Y3IrO7 (C2221) was studied in PBEsol (remark: not the ground state), where its net magnetization equals 0.17 μB/atom.
Within PBEsol, VAl12(001) (Im-3) (film 3.8 angstroms in thickness) (remark: doubtful) is found to have a spin polarization ratio near the Fermi energy of 4.19 %.
Within r2SCAN, ScAl2Si (I-4m2) is found to have an electronic DOS in a window of about ±0.4 eV centered on the Fermi energy of 0.344 states/eV per atom.
Within v2-sregTM, Au_Ge in Fe13Ge3 (Pm-3m) (1 out of 6) is found to have an electronic DOS in a window of about ±0.4 eV centered on the Fermi energy of 0.810 states/eV per atom, a spin polarization ratio near the Fermi energy of -36.51 %, a cell spin magnetic moment of 62.07 μB and a largest single-site spin moment (m_max) of 2.614 μB.
Mg_Si in zirconium(IV) silicate (I41/amd) (1 out of 6) was studied in r2SCAN, where its substitution energy E_sub equals 7.71 eV.
Ni_Co (11-fold site) in MnCo6P4 (P-6m2) (8.33% Ni doping) was studied in PBEsol+DMFT, where its largest long-lived d-shell local moment in the paramagnetic state equals 3.484 μB and its maximum instantaneous local moment of a d shell equals 3.644 μB.
Within r2SCAN, Hf4Ni7PdSn4 (P-43m) is found to have an electronic DOS in a window of about ±0.4 eV centered on the Fermi energy of 0.501 states/eV per atom and a mixing energy relative to HfPd2Sn and HfNi2Sn in the Fm-3m structure of 12.43 meV atom⁻¹.
Within HSE03, Hf6TiC5N2 (Cm) is found to have an electronic DOS in a window of about ±0.4 eV centered on the Fermi energy of 0.160 states/eV per atom.
ZrGe2N4 (I-42d) was studied in PBEsol, where its cell volume per atom equals 11.6 Å^3/atom.
V_Se^{0} (site 1 of 2) in a sheet of NbSe2I2 (30-atom supercell) was studied in r2SCAN (remark: doubtful), where its electron affinity χ equals 4.05 eV.
Ti2RhN (R-3m) was studied in PBEsol, where its electronic DOS in a window of about ±0.2 eV centered on the Fermi energy equals 0.799 states/eV per atom and its mean magnitude of the group velocity on the Fermi surface equals 3.013 10⁵ m/s.
Within HISS, Sr2MgIn2(100) (P4/mbm) (film 11.9 angstroms in thickness) is found to have an electronic DOS in a window of about ±0.2 eV centered on the Fermi energy of 0.499 states/eV per atom.
Within r2SCAN, Si_Pt^{0} in Pt4GaSi (P4/mmm) (24-atom supercell) is found to have an avg. 1NN radial relaxation around the defect (+ outward, − inward) of -0.017 Å and a maximum atomic displacement in the host lattice of 0.134 Å.
Au2Ag(100) (Pnma) (film 5.8 angstroms in thickness) was studied in HISS, where its electronic DOS in a window of about ±0.2 eV centered on the Fermi energy equals 0.243 states/eV per atom.
Within PBEsol, Hf3TiMo2C4N2 (C2) is found to have a cell volume per atom of 11.0 Å^3/atom.
A (110) film of InMnI3 (about 8 Å thick (on the ordered crystal's own axes)) was studied in LDA (remark: not the ground state), where its electron affinity χ equals 4.44 eV.